Computed values

Calculations on the reaction Ru(tmm)(CO)3 → Ru(tmm)(CO)2* + CO (Ru(tmm)(CO)3 = tricarbonyl(trimethylenemethane)ruthenium) on hydroxylated monoclinic HfO₂(1̄11) slab with a terminal OH density of 2.3 nm⁻² and a bridging OH density of 2.3 nm⁻² (in-plane cell area 1.31 nm²) with ωB97M-V//r2SCAN+rVV10 (remark: not checked against measurements) yield a reaction energy (from the separated reactants to the adsorbed products) of 0.12 eV, a reaction energy (from the separated reactants to the separated products) of 0.30 eV and a desorption energy of the gaseous product of 0.18 eV.
Calculations on the reaction Mo(CO)6 → Mo(CO)5* + CO* at a full inhibitor layer of trichloro(propyl)silane (bound by Si(nPr)Cl3 → SiC3H7Cl2* + Cl*; 1.7 per nm²), less one molecule per cell, on TiN (100), bare (surface cell area 1.78 nm², p = 10 Pa) with transition-state theory on r2SCAN+rVV10 (remark: not checked against measurements; its electronic state is in doubt; the product can fall back, so it assumes a further step that takes 1 s; with estimated vibrations) yield a log10 of the net rate per site in s⁻¹, ignoring competing reactions (150 °C) of -8.2, a log10 of the net rate per site in s⁻¹, ignoring competing reactions (250 °C) of -8.9 and a log10 of the net rate per site in s⁻¹, ignoring competing reactions (350 °C) of -10.0.
Calculations on the reaction C5H14NSi* → CH2* + C4H12NSi* at a full inhibitor layer of (dimethylamino)trimethylsilane (bound by SiMe3(NMe2) → SiC5H14N* + ½ H2; 1.9 per nm²) on bare Ru(0001) surface (in-plane cell area 1.57 nm²) with optB88-vdW//r2SCAN+rVV10 (remark: r2SCAN+rVV10 missed its lab check on layers' densities and losses; a lower path may exist) yield an activation barrier of 0.30 eV.
Calculations on the reaction O-[C8H11O2Si]* + MoO2Cl2 → O-MoOCl2(O[C8H11O2Si])* at a full inhibitor layer of trimethoxy(phenyl)silane (bound by SiPh(OMe)3 + H* → SiC8H11O2* + CH4O; 1.8 per nm²) on amorphous Al₂O₃ with 7.2 OH/nm² (surface cell area 1.11 nm², p = 10 Pa) with transition-state theory on rev-vdW-DF2//r2SCAN+rVV10 (remark: not checked against measurements; a higher saddle may lie on the way; an unconfirmed saddle; one patch of a glass that a learned potential made; the slab has a lower form; with estimated vibrations) yield a log10 of the rate constant of the reaction from the adsorbed state in s⁻¹ (400 °C) of 11.0.
Calculations on the reaction HfCp2Me2 → Hf(C5H5)2Me* + Me* (HfCp2Me2 = bis(cyclopentadienyl)dimethylhafnium) at a full inhibitor layer of butanethiol (bound by BuSH → C4H9S* + ½ H2; 6.1 per nm²), less one molecule per cell, on bare W(110) (1.48 nm² cell, gas at 10 Pa) with transition-state theory on r2SCAN+rVV10 (remark: not checked against measurements; from a constrained structure, not a true saddle; the final products' energy is unknown; the reference layer relaxed to a lower form; with estimated vibrations) yield a log10 of the net rate per site in s⁻¹, ignoring competing reactions (150 °C) of -49.2, a log10 of the net rate per site in s⁻¹, ignoring competing reactions (250 °C) of -40.6 and a log10 of the net rate per site in s⁻¹, ignoring competing reactions (350 °C) of -34.7.
Calculations on bis(hexafluoroacetylacetonato)copper adsorbed on methylated amorphous SiO₂ as a model for SiOCH, with 2.8 Si–CH₃ nm⁻² and 1.4 OH nm⁻² (in-plane cell area 2.90 nm²) with transition-state theory on ωB97M-V//r2SCAN+rVV10 (remark: not checked against measurements; one patch of a glass that a learned potential made; the slab may have a lower form) yield a Arrhenius activation energy of molecular desorption (250 °C) of 1.23 eV, a log10 of the rate constant of molecular desorption in s⁻¹ (150 °C) of 4.1, a log10 of the rate constant of molecular desorption in s⁻¹ (250 °C) of 7.0, a log10 of the rate constant of molecular desorption in s⁻¹ (350 °C) of 8.9 and a log10 of the rate constant of molecular desorption in s⁻¹ (450 °C) of 10.2.
Calculations on the reaction Si-H* + Ru(dmbd)(CO)3 → Si-Ru(CO)3(dmbd·H)* (Ru(dmbd)(CO)3 = tricarbonyl(2,3-dimethylbutadiene)ruthenium) on Si(100)-(2×1), with one OH and one H on each dimer, and every OH on the same side of the row (1.18 nm² cell, gas at 10 Pa) with transition-state theory on r2SCAN+rVV10 (remark: this method missed its lab check on sticking probabilities; the product can fall back, so it assumes a further step that takes 1 s; the saddle may be that of another motion; with estimated vibrations) yield a log10 of the net rate per site in s⁻¹, ignoring competing reactions (150 °C) of -11.7, a log10 of the net rate per site in s⁻¹, ignoring competing reactions (250 °C) of -11.9, a log10 of the net rate per site in s⁻¹, ignoring competing reactions (350 °C) of -12.5 and a log10 of the net rate per site in s⁻¹, ignoring competing reactions (450 °C) of -12.8.
Calculations on the reaction C4H9S* → C4H8S + H* at a full inhibitor layer of diethyl sulfide (bound by Et2S → C4H9S* + ½ H2; 2.7 per nm²) on bare Cu(111) surface (in-plane cell area 1.48 nm²) with transition-state theory on optB88-vdW//r2SCAN+rVV10 (remark: r2SCAN+rVV10 missed its lab check on layers' densities and losses) yield a Arrhenius activation energy of the forward reaction (250 °C) of 1.15 eV, a log10 of the rate constant of the forward reaction in s⁻¹ (250 °C) of 2.2, a log10 of the reverse rate constant in s⁻¹ (250 °C) of 5.3, a Arrhenius activation energy of desorption of the gaseous product (250 °C) of 0.79 eV and a log10 of the rate constant of desorption of the gaseous product in s⁻¹ (250 °C) of 9.3.
Calculations on MoO2Cl2 adsorbed on a full inhibitor layer of (dimethylamino)dimethyl(octyl)silane (bound by SiMe2(nOct)(NMe2) → SiC12H28N* + ½ H2; 2.6 per nm²), less one molecule per cell, on bare Mo(110) surface (in-plane cell area 1.54 nm²) with rev-vdW-DF2//r2SCAN+rVV10 (remark: not checked against measurements; it binds more strongly between the inhibitors; the adsorbed precursor is ionized, so this holds only at about one per cell) yield a molecular adsorption energy (negative if bound) of -1.06 eV.
With transition-state theory on rev-vdW-DF2//r2SCAN+rVV10, we obtain for the reaction MoF6 → MoF5* + F* on bare Rh(111) surface (surface cell area 0.99 nm², p = 10 Pa) (remark: this method missed its lab check on sticking probabilities; its electronic state is in doubt; r2SCAN+rVV10's magnetism here may be an artefact) a Arrhenius activation energy of the reaction from the adsorbed state (250 °C) of 0.41 eV, a log10 of the rate constant of the reaction from the adsorbed state in s⁻¹ (250 °C) of 7.8, a log10 of the reverse rate constant in s⁻¹ (250 °C) of 11.1 and a log10 of the forward rate per site in s⁻¹, ignoring the reverse reaction (250 °C) of 3.8.